Simulation summary

Formula	Symmetry	Case	Theory	Remark	Isotropic ¹⁷O HFCC [MHz]	Axial component of the ¹⁷O hyperfine tensor, (A∥ − A<sub>iso</sub>)/2 [MHz]	¹⁷O quadrupole coupling constant [MHz]	Local spin population from Voronoi analysis [electrons]
monoclinic hafnium(IV) oxide	-	Ba<sub>Hf</sub>-Ta<sub>Hf</sub>, charge 0, spin 1/2, about C1 symmetry, nucleus: O with 2 Hf at 2.00 to 2.06 Å, 1 O at 2.04 Å and 1 Ba at 2.45 Å, 2.04 Å from the atom with the most spin	DD-PBE0 on HSE06 geometries	this charge is never the stable one	-62.9	-72.4	-6.27	0.428
alpha-aluminum(III) oxide	#167	F<sub>O</sub>-Hf<sub>Al</sub>, charge +1, spin 1/2, about C1 symmetry, nucleus: O with 4 Al at 1.83 to 2.01 Å, 3.48 Å from the atom with the most spin	DD-PBE0 on HSE06 geometries	-	-16.3	-1.69	2.15	0.015